Computed values

At the HSE06 level, monoclinic NaSr$_{2}$GaP$_{3}$ (sodium strontium gallium phosphide) (C2/m) shows a calculated E$_{g}$ of 0.94 eV.
When La2SiO5 (P21/c) is measured, the optical gap is 4.94 eV (undoped, indirect-allowed Tauc plot, diffuse reflectance). At the HSE06 level, X1-La$_{2}$SiO$_{5}$ shows a calculated E$_{g}$ of 6.23 eV.
According to r²SCAN+U, SrZnCr(PO4)2 (P-1, No. 2) has a calculated E$_{g}$ of 2.39 eV.
According to HSE06, monoclinic AgCuGaF$_{6}$ (silver copper gallium fluoride) (C2/c) has a calculated E$_{g}$ of 3.34 eV.